Calculated properties

| Crystal | Space group | Method | Result | experiment |
|---|---|---|---|---|
| Hf2Ni3Al5 | Fm-3m | r2SCAN | volumetric mass density 7.58 g/cm^3; energy above the lowest-energy combination of other phases 177 meV per atom; atomisation energy per atom 4.95 eV per atom; electronic DOS g(EF) 0.65 per eV per atom | - |
| Hf4GaAlC2 | P-6m2 | PBEsol | volumetric mass density 10.76 g/cm^3; energy above the lowest-energy combination of other phases 11 meV per atom; electronic DOS g(EF) 0.28 per eV per atom | - |
| La3Pd2Tl3 | P-62m, #189 | r²SCAN+rVV10 | volumetric mass density 9.75 g/cm^3; energy above the lowest-energy combination of other phases 32 meV per atom; atomisation energy per atom 4.27 eV per atom; electronic DOS g(EF) 0.71 per eV per atom | - |
| YCoOs | Imma | r2SCAN | volumetric mass density 11.08 g/cm^3; energy above the lowest-energy combination of other phases -23 meV per atom; atomisation energy per atom 5.91 eV per atom; electronic DOS g(EF) 0.46 per eV per atom | - |
| RbBa2Ta3O10 | P4/mmm, #123 | r²SCAN+rVV10 | volumetric mass density 7.28 g/cm^3; energy above the lowest-energy combination of other phases 18 meV per atom; atomisation energy per atom 6.89 eV per atom | - |
| Mg6TiO8 | Fm-3m, #225 | r2SCAN | volumetric mass density 3.59 g/cm^3; energy above the lowest-energy combination of other phases 32 meV per atom; atomisation energy per atom 5.55 eV per atom | - |
| Cs3MgF5 | I4/mcm | r2SCAN | volumetric mass density 4.29 g/cm^3; energy above the lowest-energy combination of other phases 48 meV per atom; atomisation energy per atom 4.09 eV per atom | - |
| AlGeO3 | P-31m | r2SCAN | volumetric mass density 4.21 g/cm^3; energy above the lowest-energy combination of other phases 19 meV per atom; atomisation energy per atom 5.66 eV per atom | - |
| La3Mg4Sn4 | Immm, #71 | PBEsol | volumetric mass density 5.67 g/cm^3; energy above the lowest-energy combination of other phases 24 meV per atom; electronic DOS g(EF) 0.73 per eV per atom | - |
| Cu15Al4Sn | P4/mmm, #123 | r2SCAN | volumetric mass density 7.86 g/cm^3; energy above the lowest-energy combination of other phases 31 meV per atom; atomisation energy per atom 3.93 eV per atom; electronic DOS g(EF) 0.26 per eV per atom | - |
| 12R-lead diiodide | - | r²SCAN+rVV10 | volumetric mass density 5.98 g/cm^3; energy above the lowest-energy combination of other phases -731 meV per atom; atomisation energy per atom 2.71 eV per atom | PbI2 (P-3m1): cohesive energy 139.7 kcal/mol; PbI2 (hexagonal, layered, P-3m1): density 6.2 g/cm³ |
| Ba2PdAl | R3m | r²SCAN+rVV10 | volumetric mass density 4.44 g/cm^3; energy above the lowest-energy combination of other phases 38 meV per atom; atomisation energy per atom 3.60 eV per atom; electronic DOS g(EF) 0.75 per eV per atom | - |
| Cu15AgAl4 | P4/mmm | r2SCAN | volumetric mass density 7.92 g/cm^3; energy above the lowest-energy combination of other phases 33 meV per atom; atomisation energy per atom 3.91 eV per atom; electronic DOS g(EF) 0.32 per eV per atom | - |
| BiMg2O2(PO4) | Cmcm | r2SCAN | volumetric mass density 5.21 g/cm^3; energy above the lowest-energy combination of other phases -4 meV per atom; atomisation energy per atom 5.10 eV per atom | - |
| Ir2Pd | P-3m1, #164 | r2SCAN | volumetric mass density 18.88 g/cm^3; energy above the lowest-energy combination of other phases 75 meV per atom; atomisation energy per atom 6.04 eV per atom; electronic DOS g(EF) 1.20 per eV per atom | - |
| orthorhombic perovskite NaPaO3 | - | r²SCAN+rVV10 | volumetric mass density 7.02 g/cm^3; energy above the lowest-energy combination of other phases 24 meV per atom; atomisation energy per atom 6.64 eV per atom | - |